First-principles data

* interstitial B at the metastable form of the coincidence interface of C54 TiSi2(001) with N-terminated wurtzite AlN(000-1), one solute atom per 0.79 nm², matched at 4:9 surface cells, rotated by 0.1°, AlN strained by 2.5% and 1.9%, with a the shortest axis and c the longest: r2SCAN (remark: not checked against measurements; an idealized interface, with no sites tried inside the AlN; the clean interface may be only metastable) segregation energy from an interstitial site in bulk TiSi2 (negative if bound) (most stable site) -1.11 eV
* C_i at the C54-TiSi2(001)/TiN(111) CSL interface (N-terminated TiN), most stable interstitial site, one solute atom per 1.38 nm², matched at 7:19 surface cells, rotated by 4.2°, TiN strained by -3.1% and -3.6%, with a the shortest axis and c the longest: r2SCAN (remark: not checked against measurements; an idealized interface, with no sites tried inside the TiN) segregation energy from an interstitial site in bulk TiSi2 (negative if bound) -1.89 eV